Simulation summary

B2GP-PLYP-D3(BJ)//ωB97X-D3(BJ) run on gas-phase ion-pair formation e⁻ + Ge(OH)(Me-amd) → Ge(Me-amd)⁺ + OH⁻ + e⁻, Me-amd: N,N'-dimethylacetamidinato (remark: not checked against measurements) finished: reaction threshold energy from thermochemistry at 0 K = 8.06 eV
r2SCAN-D4/SMD//B3LYP-D4 with no outer waters run on aqueous conversion of [Ru(C5H10NO2S)(H2O)3]²⁺ (octahedral, doublet, ligand bound by 1 amine N, 1 carboxyl O and 1 thioether S) to [Ru(C5H11NO2S)(OH)(H2O)3]²⁺ (octahedral, doublet, ligand bound by 1 amine N and 1 thioether S, protonated at carboxyl O), balanced by liquid water; ligand, in any protonation state: L-methioninate (remark: not checked against measurements) finished: standard Gibbs energy change (ΔG°, 25 °C) = 25.1 kJ mol⁻¹
rev-vdW-DF2 run on cyclo[CH(CH2CH3)CH2CH2CH2CH2CH2] adsorbed on Ru(10-15) (remark: this method missed its lab check) finished: binding energy to the surface (negative if bound) = -1.14 eV, ΔE_form (ref. CH₄(g) and H₂(g)) = 3.86 eV
r2SCAN with semicore states run on amorphous indium gallium zinc oxide with an atomic ratio of In:Ga:Zn = 10:1:1, O atom (bonded to 4 In at 2.07 to 2.33 Å) (the lower in coupling of 2 such), defect-free quenched configuration #3 (remark: such values missed their lab check; a learned potential made the glass) finished: oxygen-17 quadrupolar coupling C_Q = -3.07 MHz
HSE06 on r2SCAN geometries run on amorphous indium gallium zinc oxide with an atomic ratio of In:Ga:Zn = 1:3:2, O atom (bonded to 2 Ga and 2 Zn; to 2 Ga and 1 Zn without the defect; 3.04 Å from the defect) at an O vacancy (charge 0; the missing O was bonded to 1 In and 2 Ga; nearest metals Ga at 1.5 Å, Ga at 1.6 Å, In at 2.7 Å, Zn at 3.3 Å and In at 3.5 Å) (remark: such values missed their lab check; a learned potential made the glass) finished: oxygen-17 quadrupolar coupling C_Q = 3.70 MHz
r2SCAN meta-GGA run on amorphous GaZnO_x (Ga/Zn = 1/1), Ga atom (neighbours O at 1.78, 1.84 and 1.88 Å; nearest metal Ga at 2.61 Å; 2.3 Å from the defect) at an O vacancy holding one H (charge 0; as H on metal; the missing O was bonded to 3 Ga; nearest metals Ga at 1.8 Å, Ga at 1.9 Å, Ga at 2.3 Å, Zn at 3.1 Å and Zn at 3.2 Å) (remark: a learned potential made the glass; this form is never the stable one in HSE06) finished: spin-up minus spin-down s-electron count in the atomic PAW sphere = 0.036 electrons, atomic p spin population (PAW sphere) = 0.069 electrons, d-orbital spin population in the atom's PAW sphere = 0.021 electrons
r2SCAN with half a core hole run on amorphous InGaZnO₄ with a low mass density of 5.53 g cm⁻³, O atom (neighbours Ga at 1.84 Å (which has 4 O), Zn at 1.96 Å (4 O), In at 2.15 Å (5 O)), pristine, quenched model 4, 1 eV broadening, energies calibrated against the measured ZnO peak (remark: not checked against measurements; a learned potential made the glass) finished: O K-edge XANES peak height (absolute cross section, peak 1 of 4) = 1.03 Mb, peak absorption cross section at the oxygen K edge (2nd peak out of 4) = 0.97 Mb, maximum cross-section of the 3rd of 4 peaks in the O K-edge absorption spectrum = 0.70 Mb, maximum cross-section of the 4th of 4 peaks in the O K-edge absorption spectrum = 0.55 Mb
PBE0-D3(BJ) run on gas-phase reaction V(nPr)4 → VH(nPr)3 + propene (remark: not checked against measurements) finished: ΔH(298 K) of reaction = 135.3 kJ mol⁻¹, molar reaction entropy Δ_rS_m at 298 K and 1 bar = 184 J/(mol K)
TASK run on Si₂Ge≡Ge• centre near the SiO₂/relaxed Si₀.₅Ge₀.₅(001) interface, located in Si₀.₅Ge₀.₅, interface 1 at a distance of 0.9 Å (remark: one site in one model; shallow levels aren't counted) finished: charge state with minimum formation energy at the Si₀.₅Ge₀.₅ VBM = 0.00 e, stable charge q at the Si₀.₅Ge₀.₅ conduction-band edge Fermi level position = -1 e
transition-state theory on HSE06-D3(BJ)//r2SCAN+rVV10 run on amorphous SiO₂ surface with 4.1 F atoms per nm², reaction SiMe3(NMe2) → SiMe3* + NMe2* (opening one of the surface's Si-O bonds; SiMe3(NMe2) = (dimethylamino)trimethylsilane), cell footprint 1.45 nm², gas pressure set to 10 Pa (remark: r2SCAN+rVV10 missed its lab check on sticking probabilities; an unconfirmed saddle; one patch of a glass that a learned potential made; the slab has a lower form; with estimated vibrations) finished: base-10 logarithm of the per-site net rate in s⁻¹ at 150 °C, assuming no competing reactions = -9.4, base-10 logarithm of the per-site net rate in s⁻¹ at 250 °C, assuming no competing reactions = -8.2, base-10 logarithm of the per-site net rate in s⁻¹ at 350 °C, assuming no competing reactions = -7.5, base-10 logarithm of the per-site net rate in s⁻¹ at 450 °C, assuming no competing reactions = -7.0
r2SCAN on r2SCAN+rVV10 geometries run on H-covered Si(100)-p(2×1) with all dimers doubly occupied (one H per dimer Si), Ru atom (in C7H10Ru; bonded to H and 5 C, and to 2 Si of the surface) of the adsorbed product of the step Si-H* + Ru(EtCp)(dmpd) → Si-Ru(EtCp)* + Hdmpd (dmpd = 2,4-dimethylpentadienyl), θ = 0.85 nm⁻² (remark: the product may have lower forms) finished: net Bader charge of the ruthenium atom in the ground state = 0.21 e
harmonic transition-state theory on optB88-vdW//rev-vdW-DF2 run on CH₃CHCH₂N(CH₃)CH₃_ads → CH₃CHCHN(CH₃)CH₃_ads + H_ads on aluminum-terminated theta-phase CuAl₂(001) (remark: the same calculation in rev-vdW-DF2 missed its lab check on barriers) finished: log10(kf/s⁻¹) at 200 °C = 1.2, log10(kf/s⁻¹) at 300 °C = 3.5, log10(kf/s⁻¹) at 400 °C = 5.2, log10 kb (s⁻¹ per site, unit coverages) at 300 °C = 5.8
rev-vdW-DF2 run on W(110) (clean surface), ordered monolayer of the alcohol C8H18O (R-OH → RO* + ½ H2, R = octyl), 3.54 molecules/nm², 1 per cell finished: no. of gauche bonds in tails = 0 per cell, mean count of surface attachment bonds = 3 per molecule, average distance from the adsorbate's O to the surface W atoms it is bonded to = 2.20 angstrom
r2SCAN+rVV10 run on single Cr atom on freestanding monolayer h-BN with one N vacancy, adsorbed from below finished: net atomic charge of Cr from Bader analysis = 0.52 e, Hirshfeld-partitioned spin magnetization on Cr = 2.78 Bohr magnetons, total spin moment of the cell = 3 Bohr magnetons, minimum Cr–B separation = 2.03 angstrom
RPBE//rev-vdW-DF2 run on the reaction NH3* + F* → NH2* + HF* on Mo(110) precovered with 10.7 F per nm², 1.12 nm² cell (remark: the layer has a lower arrangement that the search missed; the layer rearranges into a higher form than its reference, and a lower one may exist) finished: coverage-induced shift of the transition-state energy from its clean-surface value, both relative to the gas phase = 0.41 eV
binary-encounter-Bethe (BEB) theory on Hartree-Fock orbitals with an ωB97M-V threshold run on gaseous CH2=CF, name: 1-fluorovinyl radical (remark: its ionization threshold is unsure) finished: maximum total EI cross section = 4.97 Å²
RPBE//rev-vdW-DF2 run on CH₂CCCCH₂* on mixed Ru/Si-terminated RuSi(110) (CsCl structure) (remark: the same calculation in rev-vdW-DF2 missed its lab check on binding energies) finished: harmonic-oscillator adsorption free energy at 10 Pa, 200 °C = 0.59 eV, harmonic-oscillator adsorption free energy at 10 Pa, 300 °C = 0.90 eV, harmonic-oscillator adsorption free energy at 10 Pa, 400 °C = 1.20 eV
r2SCAN+rVV10 run on wurtzite-type AlN with antimony substituted on 16.7% of the cation sites, unstressed single-domain crystal, disorder represented by a single Al₄₀Sb₈N₄₈ quasirandom cell (remark: this method missed its lab check) finished: piezoelectric tensor component d33 = 3.3 pm/V, piezoelectric tensor component d31 = -1.0 pm/V, piezoelectric tensor component d15 = -1.2 pm/V, d33,f of a substrate-clamped film along the c axis = 2.72 pm/V
LAK run on Ca₃Pd (space group Pnma), relaxed using the r2SCAN functional, c the shortest axis and b the longest finished: (ρ₀λ)_a, constant mean free path = 24.8 ×10⁻¹⁶ Ω m², ρ₀λ product along b (constant mean free path approximation) = 31.6 ×10⁻¹⁶ Ω m², resistivity–mean free path product for transport along c, constant-λ approximation = 23.2 ×10⁻¹⁶ Ω m², resistivity-mean free path product ρλ in the constant-λ approximation (from the orientationally averaged conductivity) = 26.1 ×10⁻¹⁶ Ω m²
r2SCAN+rVV10 run on initially clean (0001) facet of α-phase Al₂O₃ with HF adsorbed to a surface density of 10.2 × 10¹⁴ molecules/cm², reaction HF(g) → HF(surface, split or whole), 1.37 nm² supercell (remark: not checked against measurements; a rebuilt layer, which a real surface needn't reach) finished: ΔEr averaged over coverage from 0 to this value = -1.96 eV, average ΔE of reaction over the coverage range from 7.3 per nm² to the present coverage = -1.59 eV
r2SCAN with HSE06 band edges + a polaron self-interaction correction run on B-Ta2O5 (space group C2/c), Pb on Ta's site, in the growth that favours it most, with chemical potentials relative to the elements of -2.27 eV for Pb and -8.07 eV for Ta (remark: not checked against measurements) finished: formation energy in the 0 charge state with the Fermi level at the valence band maximum = 3.95 eV
r2SCAN-D4//ωB97X-D3(BJ) run on gas-phase ion-pair formation e⁻ + RuCpEt(CO)2 → RuEt(CO)2⁺ + Cp⁻ + e⁻ (remark: not checked against measurements) finished: reaction threshold energy from thermochemistry at 0 K = 9.01 eV
r2SCAN+rVV10//rev-vdW-DF2 run on Al(CH₃)₂Cl₂(ads) → Al(CH₃)₂Cl(ads) + Cl(ads) on RhAl(110) with mixed Al/Rh termination (remark: the same calculation in rev-vdW-DF2 missed its lab check; no saddle was found on the path) finished: activation energy along the proposed path, from the adsorbed reactant = 0.00 eV
r2SCAN+rVV10 run on bare InP(001)(2×4) mixed-dimer surface, neutral Zn atom on In's site, 2.77 nm² supercell (remark: includes a rearrangement of the surface) finished: mean length of the Zn atom's bonds to the host (in the second atomic layer (a fourfold site next to one cation)) = 2.35 Å
r2SCAN meta-GGA run on Hf₀.₅Zr₀.₅O₂ in the tetragonal P42/nmc structure with Cd replacing 3.12% of the cations, charge-balanced by vacancies on 1.56% of the O sites, 0 GPa, Zr₁₆Hf₁₅CdO₆₃ quasirandom supercell, single configuration (remark: not checked against measurements) finished: ε∞ (mean) = 4.88
HSE06 (partly with r2SCAN force constants) + T-matrix and Boltzmann transport run on 3C-SiC (space group F-43m), Be substituting for C, neutral defect with 2 unpaired electrons, concentration 1 × 10²⁰ cm⁻³ (remark: the same calculation in r2SCAN missed its lab check; leaves out scattering by the defect's spin or reorientation; from a small supercell, whose images affect the defect strongly) finished: average phonon-defect relaxation rate 1/τ at 2 THz, mass mismatch only = 0.00073 ns⁻¹, average phonon-defect relaxation rate 1/τ at 3 THz, mass mismatch only = 0.0038 ns⁻¹, average phonon-defect relaxation rate 1/τ at 4 THz, mass mismatch only = 0.012 ns⁻¹, average phonon-defect relaxation rate 1/τ at 6 THz, mass mismatch only = 0.069 ns⁻¹, average phonon-defect relaxation rate 1/τ at 8 THz, mass mismatch only = 0.30 ns⁻¹, average phonon-defect relaxation rate 1/τ at 12 THz, mass mismatch only = 0.51 ns⁻¹
r2SCAN meta-GGA run on amorphous In-Ga-Zn oxide (In:Ga:Zn = 2:1:1), Ga atom (bonded to 6 O; 2.52 Å from the defect) at interstitial H (charge +1; as a hydroxyl; nearest metals Ga at 2.3 Å, In at 2.4 Å, Ga at 2.5 Å, Ga at 2.8 Å and In at 3.0 Å) (remark: not checked against measurements; a learned potential made the glass; without the cell's charged background, about 0.2 eV higher per unit of positive charge; with the core hole its sign may differ) finished: initial-state Ga 1s core-level binding energy shift relative to the Ga average in the defect-free film = 0.30 eV, initial-state Ga 1s core-level shift (CLS) from the same atom's binding energy in the pristine structure = 0.24 eV
harmonic transition-state theory on r2SCAN+rVV10//rev-vdW-DF2 run on SiCl₃CH₃* → SiCl₂CH₃* + Cl* on Si-terminated HfSi(210) (b < c < a) (remark: the same calculation in rev-vdW-DF2 missed its lab check on barriers) finished: log10(kf/s⁻¹) at 200 °C = 8.6, log10(kf/s⁻¹) at 300 °C = 9.3, log10(kf/s⁻¹) at 400 °C = 9.7, log10 kb (s⁻¹ per site, unit coverages) at 300 °C = -6.5, log10 of the probability of reaction per surface impingement from the gas at 300 °C = -0.9
DD-PBE0 on HSE06 geometries run on BN (space group F-43m), B vacancy, charge -2, spin 1/2, about C3v symmetry, nucleus: B with 4 N at 1.56 to 1.57 Å, 2.86 Å from the atom with the most spin, mean of 3 alike finished: a_iso(¹¹B) = -2.09 MHz, axial part b of the boron-11 hyperfine tensor (where A∥ = a + 2b) = 0.78 MHz, ¹¹B quadrupolar coupling constant CQ = 0.08 MHz, integrated spin magnetization in the atom's Voronoi volume = -0.002 electrons
LAK on r2SCAN geometries run on amorphous In-Zn oxide (In:Zn = 2:1), O atom (bonded to 2 In and 1 Zn; 3.16 Å from the defect) at an O vacancy holding one H (charge +1; as H on metal; the missing O was bonded to 3 In; nearest metals In at 1.8 Å, In at 2.1 Å, In at 3.5 Å, In at 3.6 Å and In at 3.6 Å) (remark: such values missed their lab check; a learned potential made the glass; includes a lasting rearrangement of the glass) finished: oxygen-17 quadrupolar coupling C_Q = 4.42 MHz
ωB97M-V/SMD//B3LYP-D4 run on the second transition state in the aqueous cleavage of the Ge-O bond of Ge(OH)3-OSiH3 (a cluster model of SiGe's oxide) by Cl⁻, 3 further explicit waters, etchant at 1 mol/L, associative path; at this point: Ge-O breaks finished: Wiberg bond index of the Ge–O bond to the leaving group = 0.13, IAO partial charge of the central Ge = 1.59 e, intrinsic atomic orbital (IAO) charge of the departing oxygen = -1.04 e
ωB97M-V//r2SCAN+rVV10 run on acetylacetone (enol) adsorbed on bare monoclinic ZrO2(-111), coverage 0.75 per nm², reacted: split into C5H7O2 (on Zr) and H (on O), 1 O-H bond opened (remark: other products may be lower) finished: reactive adsorption energy E_ads vs. gas-phase adsorbate (more negative = stronger binding) = -2.88 eV